Computed values

formula & symmetry & case & functional & remark & result \\
\hline
3C-SiC & F-43m & carbon-site iodine (I_C), q = +1, defect density 1×10²⁰ cm⁻³, without phonon-carrier scattering & HSE06 (partly with r²SCAN force constants) + T-matrix and Boltzmann transport & the same calculation in r2SCAN missed its lab check on dopants that give free carriers; the defect's scattering is probably a little low; may not be converged in the phonon mesh; from a small supercell, whose images affect the defect strongly & LTC at 300 K with the defect modelled solely by changes in interatomic force constants 270 W m-1 K-1 \\
bixbyite In₂O₃ & Ia-3 & oxygen-site arsenic (As_O), defect charge +3, off-center As resembling an interstitial next to a vacancy, scattering by free carriers excluded, 1e20 defects per cm³ & HSE06 (partly with r²SCAN force constants) + T-matrix and Boltzmann transport & the same calculation in r2SCAN missed its lab check on dopants that give free carriers; the defect's scattering is probably a little low & LTC at 300 K with the defect modelled solely by changes in interatomic force constants 7.37 W m-1 K-1 \\
zinc-blende InAs & F-43m & Mo on In's site, charge +1, 2 unpaired electrons, no free-carrier scattering, 1e20 defects/cm³ & PBEsol (partly with r²SCAN force constants) + T-matrix and Boltzmann transport & the same calculation in r2SCAN missed its lab check on dopants that give free carriers; the defect's scattering is probably a little low; leaves out scattering by the defect's spin or reorientation; the host's gap nearly or wholly closes in this functional & LTC at 300 K with a 20 nm boundary MFP 2.62 W m-1 K-1; LTC at 300 K with a 100 nm boundary MFP 5.13 W m-1 K-1; LTC at 300 K with a 1000 nm boundary MFP 9.58 W m-1 K-1 \\
α-Ga2O3 & R-3c & interstitial Zn, charge +2, no free-carrier scattering, 1e20 defects/cm³, averaged over directions & r²SCAN + T-matrix and Boltzmann transport & this method missed its lab check on dopants that give free carriers; the defect's scattering is probably a little low & LTC at 300 K with a 20 nm boundary MFP 5.06 W m-1 K-1; LTC at 300 K with a 100 nm boundary MFP 7.42 W m-1 K-1; LTC at 300 K with a 1000 nm boundary MFP 10.8 W m-1 K-1 \\